| crystal | symmetry | system | theory | surface energy [J m-2] |
|---|---|---|---|---|
| Cd3SSeTe | No. 8 | (010) surface, 4.4 Å thin film | PBE | 0.2 |